Simulation summary

- SSe6Sn4Te (P3m1, #156): HSE06+D3(BJ) volume 24.9 Å³ per atom
- Ta2W3Ti2 (R-3m): HSE formation energy 0.05 eV per atom
- Hg4SSe2Te (I-42m, #121): PET-OMAD-S (machine-learned potential) highest zone-centre vibration of the computed cell 243.9 cm⁻¹, energy relative to the P-4m2 order 1.055 meV/atom
- BaBrLaO2 (I4mm, #107): r²SCAN formation energy -3.24 eV per atom
- BiNaSn (P6_3mc, #186): MS2 density of states within about 0.2 eV of the Fermi level 0.122 states/eV per atom
- Pt4SSe9W (P3m1, #156): optB88-vdW density of states within about 0.4 eV of the Fermi level 0.254 states/eV per atom
- monoclinic NbTe2 (C2/m, #12), +2.25% uniaxial strain along [010], other dimensions held: DFT-LDA density of states within about 0.2 eV of the Fermi level 0.417 states/eV per atom, energy relative to the unstrained cell 4.670 meV/atom, uniaxial stress, positive in tension 2.559 GPa
- N2TeZr2 (P6_3/mmc, #194): PET-OMAD-S (machine-learned potential) elastic constant C44 74.46 GPa, Poisson's ratio (Hill average) 0.288, longitudinal speed of sound in a polycrystal 5.740 km/s, transverse speed of sound in a polycrystal 3.133 km/s, elastic Debye temperature 410.0 K
- In6S2Se3 (R-3m, #166): GGA-PBEsol formation energy -0.41 eV per atom
- GeInS3 (C2/m, #12), at 1 GPa: r2SCAN+D3(BJ) computed smallest direct gap 1.232 eV
- CHf2N4 (P-3m1, #164): PET-OMat-S+D3(BJ) (machine-learned potential) (remark: without LO-TO splitting) highest zone-center phonon frequency 2102 cm⁻¹
- GeLu (Cmcm, #63), on the lattice of YGe: GGA-PBEsol computed band gap 0.00 eV